First-principles data

Formula; Symmetry; System; Method; Remark; Result
monoclinic IGZO; #10; Si–vacancy complex (SiGa–VO), Ga and Zn ordered in rows, charge +1, on the O site with 2 Ga at 1.88 to 2.15 Å and 2 Zn at 1.97 Å, atom: Ga with 4 O at 1.93 to 2.49 Å, 1.6 Å from the defect; HSE06 ΔSCF on r2SCAN geometries; such values missed their lab check, which had only other elements; binding-energy shift of the Ga 2p photoemission peak from its position in the defect-free material -0.02 eV
beta-gallium(III) oxide; #12; C interstitial (C_i), charge +2, atom: Ga with 3 O at 1.81 to 1.85 Å and 1 C at 1.96 Å, 2.0 Å from the defect; HSE06 ΔSCF on r2SCAN geometries; such values missed their lab check, which had only other elements; "Ga 2p core-level shift relative to the same site in the perfect crystal 0.70 eV; Ga 2p XPS chemical shift vs. the mean of all gallium sites in the defect-free crystal 0.74 eV"